DFT results

face-centered cubic Co, single vacancy by RPBE → change in the total moment from the defect -1.2 μB
Cr₂O₃(011̄2) at zero adsorbate coverage, reaction Cr* + BCl3(g) → [1 B in Cr's place]* + CrCl3(g) at a top Cr atom (originally bonded to 5 O), 1.32 nm² cell by ωB97M-V//r2SCAN+rVV10 (remark: not checked against measurements) → reaction energy of the conversion 1.29 eV
[Zr(OH)₄(H₂O)₂](aq) + C₂H₄O₃(aq) = [Zr(C₂H₂O₃)(OH)₂(H₂O)₃](aq) + H₂O, ligand, in any protonation state: glycolate by ωB97M-V/SMD//B3LYP-D4 with no outer waters (remark: not checked against measurements, and ωB97M-V/SMD's mean absolute error on binding constants is 8.1 log units) → log10 of the equilibrium constant at 25 °C 5.8, standard Gibbs energy of reaction at 25 °C -33.3 kJ/mol
a-Ga-Zn-O (cation ratio Ga:Zn = 1:2), Ga atom (bonded to 4 O; 2.95 Å from the defect) at an O vacancy (charge 0; the missing O was bonded to 4 Zn; nearest metals Zn at 1.5 Å, Zn at 1.5 Å, Zn at 1.8 Å, Ga at 2.9 Å and Zn at 3.0 Å) by LAK on r2SCAN geometries (remark: such values missed their lab check; a learned potential made the glass) → quadrupole coupling C_Q of ⁷¹Ga -10.7 MHz
aqueous [BF3(H2O)], tetrahedral, singlet by ωB97M-V/SMD//B3LYP-D4 with no outer waters → intrinsic atomic orbital charge on B 1.15 e, mean intrinsic atomic orbital charge per F ligand -0.50 e, intrinsic atomic orbital charge on the water ligand 0.36 e, intrinsic atomic orbital charge on the most positive H 0.472 e
monoclinic (P21/c) ZrO2 with Ca on 3.12% of the cation sites and compensating vacancies on 1.56% of the O sites, clamped to the polar phase's (111) plane at +3% biaxial strain, in its own lowest orientation, one quasi-random Zr31CaO63 cell by r2SCAN+rVV10 → mean Born effective charge of Ca 2.59 e, mean Born effective charge of Zr 5.28 e, mean Born effective charge of O -2.64 e
non-polar orthorhombic (Pbcn) HfO2 with Ca on 3.12% of the cation sites and compensating vacancies on 1.56% of the O sites, clamped to the polar phase's (001) plane at -2% biaxial strain, in its own lowest orientation, one quasi-random Hf31CaO63 cell by HSE06 on r2SCAN+rVV10 geometries (remark: not checked against measurements) → highest filled level relative to the polar Pca21 film's (aligned at the anions) -0.29 eV, lowest empty level relative to the polar Pca21 film's (aligned at the anions) -0.23 eV
single Al_ad on Si(111) with all top-layer Si atoms singly H-terminated by transition-state theory on rev-vdW-DF2 with r2SCAN+rVV10's prefactor (remark: the same calculation in r2SCAN+rVV10 missed its lab check on barriers; the adatom is only metastable, as it can react with the surface; only a scale, as the barrier is under 3 kT) → rate per path of hopping in the easiest direction (25 °C) 1.1e+11 s⁻¹, rate per path of hopping in the easiest direction (100 °C) 2e+11 s⁻¹, rate per path of hopping in the easiest direction (250 °C) 4e+11 s⁻¹, rate per path of hopping in the easiest direction (400 °C) 5.9e+11 s⁻¹
OsAl (Pm3̄m), hydrogen trapped by the aluminum vacancy, H next to 1 Os and 3 Al, one Os atom moved from its own site to a site of Al by r²SCAN → Bader charge of H -0.42 e, Bader volume of H 5.4 Å³
dissociation of Al(acac)Cl* into Al(acac)* and Cl* on Al/Rh-terminated RhAl(110), acac: acetylacetonate by RPBE//rev-vdW-DF2 (remark: this method puts whole depositions too far uphill) → reaction energy (each species adsorbed separately) -0.68 eV
adjacent W and Se vacancies in a freestanding 2H-WSe₂ monolayer by dielectric-dependent range-separated hybrid r2SCAN (remark: such values missed their lab check) → transition level above valence band (-1/-2) 2.29 eV, transition level below conduction band (-1/-2) 0.28 eV, transition level relative to the vacuum level (-1/-2) -3.47 eV
a-In-Ga-O (cation ratio In:Ga = 1:5), O atom (bonded to 4 Ga; 3.83 Å from the defect) at an O vacancy (charge 0; the missing O was bonded to 2 In and 2 Ga; nearest metals In at 2.0 Å, In at 2.0 Å, Ga at 2.1 Å, Ga at 2.5 Å and Ga at 3.1 Å) by LAK on r2SCAN geometries (remark: such values missed their lab check; a learned potential made the glass) → quadrupole coupling C_Q of ¹⁷O 2.57 MHz